Calculated properties

Crystal & Symmetry & Theory & ρ × λ (worst axis) [×10⁻¹⁶ Ω m²] \\
\hline
orthorhombic Ba$_{4}$Nb$_{14}$O$_{23}$ & Cmmm, #65 & r2SCAN meta-GGA & 94.6 \\
orthorhombic La$_{2}$Cu & Cmcm, #63 & r2SCAN meta-GGA & 19.5 \\
Nb4MoGe3 & I4/mcm & r2SCAN meta-GGA & 21.6 \\
tetragonal WNi$_{2}$Ir & I$\bar{4}$m2, #119 & r2SCAN meta-GGA & 11.3 \\